According to PBE0-D3(BJ)//ωB97X-D3(BJ), gaseous InCl(OEt) (name: chloro(ethoxo)indium) (remark: not checked against measurements) has a vertical ionization potential of 8.48 eV, a vertical first electron affinity of 2.20 eV, an adiabatic EA of 2.86 eV and a VDE (anion) of 3.25 eV.